Within ωB97M-V//ωB97X-D3(BJ), the gas-phase reaction Hf(CH3O)3Cp + Si(OH)(CH3)(OSiH3)2 → Hf(OSi(CH3)(OSiH3)2)(CH3O)2Cp + CH3OH (second reactant: a molecular model of a silanol beside a methyl; surface modeled: a low-k organosilicate) (remark: not checked against measurements) is found to have a Gibbs free energy of the products relative to the reactants at 100 °C and 1 bar of -18.6 kJ/mol, a Gibbs free energy of the products relative to the reactants at 200 °C and 1 bar of -13.4 kJ/mol, a Gibbs free energy of the products relative to the reactants at 300 °C and 1 bar of -8.1 kJ/mol and a Gibbs free energy of the products relative to the reactants at 400 °C and 1 bar of -2.9 kJ/mol.